Computed values

a Ni2Cu(100) slab (C2/c) (9.5-Å-thick slab) was studied in r2SCAN, where its D(E) averaged from about 0.2 eV below to about 0.2 eV above EF equals 1.108 states/eV per atom, its DOS spin polarization near EF equals -69.40 % and its highest spin moment of any atom equals 0.801 Bohr magnetons.
L12 Pt3Ag (Pm-3m) was studied in optB88-vdW, where its D(E) averaged from about 0.2 eV below to about 0.2 eV above EF equals 0.914 states/eV per atom.
a SrAu2Cu(10-10) slab (R-3m) (3.8-Å-thick slab) was studied in PBEsol (remark: doubtful), where its D(E) averaged from about 0.2 eV below to about 0.2 eV above EF equals 0.545 states/eV per atom.
a L10 CoNi(110) slab (P4/mmm) (10.3-Å-thick slab) was studied in PBEsol, where its D(E) averaged from about 0.2 eV below to about 0.2 eV above EF equals 1.293 states/eV per atom, its DOS spin polarization near EF equals -72.87 % and its highest spin moment of any atom equals 1.899 Bohr magnetons.